DFT results

| formula | system | method | remark | O 1s binding energy shift without final-state effects, relative to the O average in the defect-free film [eV] | initial-state ΔBE(O 1s) vs. the same atom without the defect [eV] |
|---|---|---|---|---|---|
| amorphous InGaZnO4 | O atom (bonded to 2 In, 1 Ga and 1 Zn; 2.71 Å from the defect) at an O vacancy (charge 0; the missing O was bonded to 2 In and 1 Ga; nearest metals In at 1.9 Å, In at 1.9 Å, Ga at 3.0 Å, In at 3.1 Å and Ga at 3.5 Å) | DFT (r2SCAN) | not checked against measurements; a learned potential made the glass; with the core hole its sign may differ | -0.32 | -0.03 |